{"formula": "ordered BaSbAs0.5P1.5", "sg": "P1, No. 1", "xc": "HSE", "D(E) averaged from about 0.4 eV below to about 0.4 eV above EF [states/eV per atom]": 0.035}
{"formula": "Rh6VMg5", "sg": "Cmmm, No. 65", "case": "(010)-oriented surface, 19.4 Å slab", "xc": "N12", "E_vac − EF [eV]": 3.71}
{"formula": "Ba3Pd3Cu", "case": "(001) film, about 15 Å thick (on the ordered crystal's own axes), with Au for the outermost Pd", "xc": "GGA-PBEsol", "D(E) averaged from about 0.2 eV below to about 0.2 eV above EF [states/eV per atom]": 0.633}
{"formula": "Ni3N", "sg": "P6322", "case": "P substituting for N, 25% P", "xc": "DFT-LDA", "D(E) averaged from about 0.4 eV below to about 0.4 eV above EF [states/eV per atom]": 0.641}
{"formula": "PtNi", "sg": "P3m1, No. 156", "xc": "DFT-LDA", "theoretical band gap Eg [eV]": 0.00, "experimental value": "Pt0.5Ni0.5 (alloy, disordered fcc, Fm-3m): band gap = 0 eV (a metal, no gap)"}
{"formula": "pyrite-type ZnO2", "xc": "TM", "theoretical minimum direct energy gap [eV]": 2.570}
{"formula": "HgSnCs2Br6", "sg": "Fm-3m, No. 225", "case": "neutral Sn_i, cell size N_atoms = 40", "xc": "r2SCAN+D3(BJ)", "remark": "doubtful: the moment doesn't fit the electron count, so bands are partly filled on this k-mesh", "total spin moment ms of the cell [μB]": 1, "max. atomic spin moment ms [μB]": 0.433}
{"formula": "La2Pt3AgGe4", "sg": "C222", "xc": "SOGGA", "D(E) averaged from about 0.4 eV below to about 0.4 eV above EF [states/eV per atom]": 0.470}